Calculated properties

compound, space group, system, functional, remark, apparent Hall density at T = 295 K based on the magnitude of the average R_H [×10²² cm⁻³], μ_H/λ at 295 K (mean free path λ in nm) [cm²/(V s)]
YRh3B2, P6/mmm, DFT-r2SCAN optimised crystal structure, PBEsol + Boltzmann transport with a constant mean free path, the same calculation in r2SCAN missed its lab check; so anisotropic that a polycrystal's value can lie far from the mean, 7.38, 0.676
MoP2 (molybdenum diphosphide), Cmc2_1, "structure optimized with r2SCAN, axes chosen so that b > c > a", PBEsol + Boltzmann transport with a constant mean free path, the same calculation in r2SCAN missed its lab check; so anisotropic that a polycrystal's value can lie far from the mean, 0.715, 1.91
Zr2Ni2In, P4/mbm, DFT-r2SCAN optimised crystal structure, PBEsol + Boltzmann transport with a constant mean free path, the same calculation in r2SCAN missed its lab check; so anisotropic that a polycrystal's value can lie far from the mean, 1.96, 2.06
TlS (thallium monosulfide), R-3m, DFT-r2SCAN optimised crystal structure, r2SCAN with spin–orbit coupling + Boltzmann transport with a constant mean free path, "the same calculation in r2SCAN missed its lab check; without dispersion, so weakly bound layers or chains may lie too far apart; its Fermi surface is small, so slight doping could change this greatly; it has a gap, or nearly one, in some functional, so may be no metal; so anisotropic that a polycrystal's value can lie far from the mean", 0.0356, 6.39
CaAg, Cmcm, "r2SCAN structure, axes a < c < b", r2SCAN + Boltzmann transport with a constant mean free path, this method missed its lab check, 11.1, 0.414
rock-salt LuTe, Fm-3m, r2SCAN structure, r2SCAN + Boltzmann transport with a constant mean free path, "this method missed its lab check; without dispersion, so weakly bound layers or chains may lie too far apart; the lattice has imaginary phonons at 295 K in one or more functionals", 2.32, 2.34
Sr2Pt2In, C2/c, "structure optimized with r2SCAN, axes chosen so that a > c > b", r2SCAN + Boltzmann transport with a constant mean free path, "this method missed its lab check; the bands' parts of the mean Hall coefficient nearly cancel, so unequal scattering could change even its sign", 3.21, 0.506
Hf2CuSi4, Cmcm, "structure optimized with r2SCAN, axes chosen so that b > a > c", r2SCAN + Boltzmann transport with a constant mean free path, this method missed its lab check; so anisotropic that a polycrystal's value can lie far from the mean, 1.06, 2.57
InTaSe2, P-6m2, DFT-r2SCAN optimised crystal structure, r2SCAN with spin–orbit coupling + Boltzmann transport with a constant mean free path, the same calculation in r2SCAN missed its lab check; the lattice has imaginary phonons at 295 K in one or more functionals, 1.25, 2.21
HfGa2, I41/amd, r2SCAN structure, PBEsol + Boltzmann transport with a constant mean free path, the same calculation in r2SCAN missed its lab check, 7.90, 0.445
LaIrSi, P213, r2SCAN structure, HSE06 + Boltzmann transport with a constant mean free path, the same calculation in r2SCAN missed its lab check, 0.682, 2.64
RhIn3, P4_2/mnm, DFT-r2SCAN optimised crystal structure, PBEsol + Boltzmann transport with a constant mean free path, the same calculation in r2SCAN missed its lab check, 1.85, 0.819
C14 SrMg2, -, DFT-r2SCAN optimised crystal structure, HSE06 + Boltzmann transport with a constant mean free path, the same calculation in r2SCAN missed its lab check, 0.754, 4.09
SrCu2Ge2, I4/mmm, DFT-r2SCAN optimised crystal structure, HSE06 + Boltzmann transport with a constant mean free path, the same calculation in r2SCAN missed its lab check, 12.7, 0.380
AuCu3-type LaPd3, -, DFT-r2SCAN optimised crystal structure, PBEsol + Boltzmann transport with a constant mean free path, the same calculation in r2SCAN missed its lab check, 5.20, 0.633
D023 Al3Zr, I4/mmm, r2SCAN structure, PBEsol + Boltzmann transport with a constant mean free path, the same calculation in r2SCAN missed its lab check, 5.47, 0.597
YRh2Si2, I4/mmm, DFT-r2SCAN optimised crystal structure, r2SCAN with spin–orbit coupling + Boltzmann transport with a constant mean free path, the same calculation in r2SCAN missed its lab check, 1.65, 2.41
LuNiP, P6_3/mmc, DFT-r2SCAN optimised crystal structure, LAK + Boltzmann transport with a constant mean free path, the same calculation in r2SCAN missed its lab check, 4.61, 0.836
LuAuIn, P-62m, r2SCAN structure, r2SCAN + Boltzmann transport with a constant mean free path, this method missed its lab check; so anisotropic that a polycrystal's value can lie far from the mean, 0.331, 7.86
Ti8C5, R-3m, DFT-r2SCAN optimised crystal structure, HSE06 + Boltzmann transport with a constant mean free path, the same calculation in r2SCAN missed its lab check, 1.96, 0.904
PtIn2, Fm-3m, r2SCAN structure, LAK + Boltzmann transport with a constant mean free path, the same calculation in r2SCAN missed its lab check, 9.56, 0.682
Cu3Au-type Zr3In, -, DFT-r2SCAN optimised crystal structure, r2SCAN with spin–orbit coupling + Boltzmann transport with a constant mean free path, the same calculation in r2SCAN missed its lab check, 1.70, 2.47
BaPd2As2, P4/mmm, r2SCAN structure, PBEsol + Boltzmann transport with a constant mean free path, the same calculation in r2SCAN missed its lab check, 4.54, 0.646
La5RuPb3, P6_3/mcm, DFT-r2SCAN optimised crystal structure, r2SCAN with spin–orbit coupling + Boltzmann transport with a constant mean free path, the same calculation in r2SCAN missed its lab check; the mean Hall coefficient's sign depends on the scattering that is assumed; so anisotropic that a polycrystal's value can lie far from the mean, 1.10, 1.19
Hf2Au, I4/mmm, DFT-r2SCAN optimised crystal structure, r2SCAN with spin–orbit coupling + Boltzmann transport with a constant mean free path, the same calculation in r2SCAN missed its lab check, 1.03, 2.72
LaAu, Pnma, "structure optimized with r2SCAN, axes chosen so that a > c > b", PBEsol + Boltzmann transport with a constant mean free path, the same calculation in r2SCAN missed its lab check, 4.02, 0.638
RbBi2, Fd-3m, r2SCAN structure, r2SCAN + Boltzmann transport with a constant mean free path, "this method missed its lab check; without dispersion, so weakly bound layers or chains may lie too far apart; the bands' parts of the mean Hall coefficient nearly cancel, so unequal scattering could change even its sign", 11.4, 0.372
Li2AuIn, F-43m, DFT-r2SCAN optimised crystal structure, r2SCAN with spin–orbit coupling + Boltzmann transport with a constant mean free path, the same calculation in r2SCAN missed its lab check, 9.58, 0.649
BaIrGe3, I4mm, DFT-r2SCAN optimised crystal structure, HSE06 + Boltzmann transport with a constant mean free path, the same calculation in r2SCAN missed its lab check; the mean Hall coefficient's sign depends on the scattering that is assumed, 19.0, 0.154
CaF2-type PtGa2, -, DFT-r2SCAN optimised crystal structure, LAK + Boltzmann transport with a constant mean free path, the same calculation in r2SCAN missed its lab check, 11.6, 0.658
Ta3Ga2, P4/mbm, DFT-r2SCAN optimised crystal structure, r2SCAN + Boltzmann transport with a constant mean free path, this method missed its lab check; so anisotropic that a polycrystal's value can lie far from the mean, 2.71, 1.21
LaNi4Si, Cmmm, "structure optimized with r2SCAN, axes chosen so that b > a > c", HSE06 + Boltzmann transport with a constant mean free path, the same calculation in r2SCAN missed its lab check, 4.18, 1.10